Simulation summary

compound	symmetry	system	theory	remark	result	experiment
RbCeOSe	Pmm2	+3.6% biaxial strain in the (001) plane	DFT-PBEsol	-	unit-cell edge length a 4.096 Å; unit-cell edge length b 5.613 Å; unit-cell parameter c 5.405 Å; density ρ 4.283 g cm⁻³; mean nearest-neighbor separation 2.590 Å; shortest O–neighbor distance in the first coordination shell 2.196 Å	-
CoCu	Cmmm, No. 65	-	DFT (LDA)	-	density of states N(E) averaged over approximately EF ± 0.2 eV 1.147 states/eV per atom; mean magnitude of the group velocity on the Fermi surface 2.871 10⁵ m/s; degree of spin polarisation around EF -63.70 %; maximum local spin moment 1.377 μ_B	-
MgSn2ZnO4	Pmmm, No. 47	-	MACE-MPA-0 (machine-learned potential)	-	formation energy -1.4 eV/atom	-
ZrVTa2Ti2C6	P3m1, No. 156	(0001)-plane biaxial strain: -3%	LDA (VWN)	doubtful: it includes the strain energy of another functional's geometry	strain energy 19.17 meV/atom	-
TiCoNi2Al2	P3m1, No. 156	(0001)-plane biaxial strain: +3%	DFT-PBE	-	unit-cell edge length a 4.232 Å; unit-cell parameter c 5.021 Å; density ρ 5.931 g cm⁻³; mean nearest-neighbor separation 2.486 Å; shortest Al–neighbor distance in the first coordination shell 2.490 Å; longest center-to-vertex distance in the Al coordination polyhedron 2.988 Å	-
Ti2W3Cu	C2, No. 5	P = 6 GPa	DFT (LDA)	-	cell volume per atom 15 Å³/atom	-
selenium	P3121, No. 152	-	PBE+D3(BJ)	-	unit-cell edge length a 4.060 Å; unit-cell parameter c 5.136 Å; density ρ 5.367 g cm⁻³; mean nearest-neighbor separation 2.445 Å; shortest Se–neighbor distance in the first coordination shell 2.445 Å; longest center-to-vertex distance in the Se coordination polyhedron 2.445 Å	a = 4.36, c = 4.95 Å (gray, 298 K), density = 4.8 g/cm³ (hexagonal-rhombohedral, gray)
9R-barium germanate	-	-	DFT (r2SCAN)	doubtful: it includes the strain energy of another functional's geometry	formation energy -2.4 eV/atom	-
LiYSi2O6	P4/mmm	at 4 GPa	DFT-PBEsol	-	bulk modulus K 257 GPa	-
SnSi2C3	P3m1, No. 156	-	r²SCAN+rVV10	-	density of states N(E) averaged over approximately EF ± 0.2 eV 0.144 states/eV per atom	-
Zn6MoWN8	Pm, No. 6	(010)-plane biaxial strain: +1%	DFT (r2SCAN)	-	unit-cell edge length a 5.364 Å; unit-cell edge length b 6.457 Å; unit-cell parameter c 5.695 Å; density ρ 6.601 g cm⁻³; mean nearest-neighbor separation 1.933 Å; shortest W–neighbor distance in the first coordination shell 1.869 Å	-
CrMnP2S6	C2, No. 5	(001)-plane biaxial strain: +0.5%	rev-vdW-DF2	-	longest center-to-vertex distance in the P coordination polyhedron 2.199 Å; strain component in the direction normal to (001) -0.261 %	-